When a vacancy–hydrogen defect pair (V_Ga–Hᵢ) in monoclinic Ga₂O₃ is calculated with PBE0 (remark: v_Ga–H_i(+2) can rearrange into a lower defect; the host may rearrange around v_Ga–H_i(+2); v_Ga–H_i can rearrange into a lower defect; v_Ga(+1) can rearrange into a lower defect; the host may rearrange around v_Ga(+1); v_Ga can rearrange into a lower defect), the pair binding energy ((V_Ga–Hᵢ) (q = +2) formed from V_Ga (q = +1) + Hᵢ (q = +1), isolated defects minus complex) is 1.17 eV.
We ran r²SCAN on the (100) surface plane of ZnNi₄Zr (space group No. 216) (top layer half a plane of Zn, then 2 Ni) and found that its γ_surf is 2.24 J m⁻².
When a neutral As vacancy in BaMnAsF (space group P4/nmm) (As-rich) is calculated with r²SCAN, the formation energy is 3.86 eV.
We ran r²SCAN on a random alloy of La0.5Y0.5VO4 (space group I41/amd) and found that its heat of formation is -3.28 eV per atom.
We ran r²SCAN on the (111) surface plane of Heusler SnTiCo₂ (top layer Ti, then Co and, on the other side, top layer Co, then Sn) and found that its average surface energy is 2.39 J m⁻² and its mean surface stress (fxx + fyy)/2 (tension positive) is 0.4 N/m.
When the (001) surface plane of V₃TiO₉ (space group No. 15) (top layer 2 O, then V) is calculated with r²SCAN, the work function Φ is 5.53 eV.
When the gallium self-interstitial in orthorhombic GaAgS₂ (at the chemical potential limit most favorable to the defect) is calculated with r2SCAN with HSE06 band edges (remark: further charges may be stable), the E_form (EF at midgap) is 1.98 eV.
When a lanthanum-site vacancy in LaSbS₂Br₂ (space group No. 14) (Wyckoff position 4e (0.38, 0.62, 0.26), at the chemical potential limit most favorable to the defect) is calculated with r2SCAN+rVV10 with HSE06 band edges (remark: further charges may be stable), the E_form (EF at midgap) is 1.96 eV.